DFT results

When Sr2GdRuO6 (P21/c) is calculated with HSE06, the calculated E$_g$ is 2.36 eV.
When Tl$_4$Sm$_3$DyS$_8$ (R$\bar{3}$m) is calculated with r2SCAN+rVV10 (remark: 4f levels left out), the calculated E$_g$ is 1.73 eV.
When K$_3$ErY$_2$Se$_6$ (C2/m) is calculated with HSE06 (remark: 4f levels left out), the calculated E$_g$ is 2.76 eV.
We ran r2SCAN+U on SrBiCr$_2$O$_6$ (P1) and found that its calculated E$_g$ is 0.33 eV.
When chiolite Na$_5$Al$_3$F$_{14}$ is calculated with r2SCAN, the calculated E$_g$ is 7.80 eV.
We ran HSE06 on Cs$_2$RbBiCl$_6$ (P2$_1$/c) and found that its calculated E$_g$ is 5.02 eV.
We ran HSE06 on LuY$_{15}$O$_{24}$ (C2) and found that its calculated E$_g$ is 5.63 eV.
When CaLaSe$_2$ (I4$_1$/amd) is calculated with HSE06, the calculated E$_g$ is 0.00 eV.
We ran r2SCAN on Sc$_5$Pd$_4$Zn (P4/mmm) and found that its calculated E$_g$ is 0.00 eV.
When Sc$_2$IrGa$_3$ (P6$_3$/mmc) is calculated with r2SCAN, the calculated E$_g$ is 0.00 eV.
We ran HSE06 on Ba$_2$TbInSe$_5$ (Cmc2$_1$) (remark: 4f levels left out) and found that its calculated E$_g$ is 2.02 eV.
We ran HSE06 on MgAg4P2 (R-3m) and found that its calculated E$_g$ is 0.00 eV.